First-principles data

| Formula | Space group | Case | Method | Work function φ [eV] |
|---|---|---|---|---|
| BaSrSi4(100) surface | I-4m2, No. 119 | 9.0 Å film | WC | 2.53 |
| Ni2GeSi | P21 | (100) surface, 14.0 Å film | PW91 | 4.48 |